DFT results

Crystal, Symmetry, Case, Theory, Result
LaB6, Pm-3m, +3% uniaxial strain along [001], r²SCAN, "near-Fermi-level density of states (DOS, window half-width ≈ 0.2 eV) 0.132 states/eV per atom; strain energy 13.21 meV per atom; uniaxial stress (+ tensile, − compressive) 13.49 GPa"
WHfN2, P-6m2, -, PBE, calculated band-gap energy 0.0 eV
VTaN2, P-6m2, -, r²SCAN, "near-Fermi-level density of states (DOS, window half-width ≈ 0.2 eV) 0.259 states/eV per atom; mean Fermi speed 3.032 10⁵ m/s; Hill shear modulus 215.3 GPa; VRH Young's modulus 533.9 GPa; second-order elastic constant C11 635.9 GPa; second-order elastic constant C12 199.9 GPa"
GaBAs2, R3m, +2.4% biaxial strain in the (0001) plane, PBEsol, second-order elastic constant C33 206.9 GPa; second-order elastic constant C44 58.02 GPa; strain energy 11.47 meV per atom; ⟨σ_∥⟩ (tension positive) 4.418 GPa; VRH Poisson's ratio 0.197; longitudinal acoustic velocity (polycrystalline average) 5.557 km s⁻¹